[r2SCAN+U shifted to the HSE06 gap] Br8HgTl2U in P2/m: refractive index at long wavelengths = 1.90, electronic permittivity = 3.61, refractive index at 589 nm = 1.96, birefringence at long wavelengths = 0.112, birefringence at 589 nm = 0.126, Abbe number = 19
[r2SCAN shifted to the HSE06 gap + spin-orbit coupling] PoCl3F in C2/m: refractive index at long wavelengths = 2.10, electronic permittivity = 4.40, refractive index at 589 nm = 2.23, birefringence at long wavelengths = 0.370, birefringence at 589 nm = 0.493, Abbe number = 9.9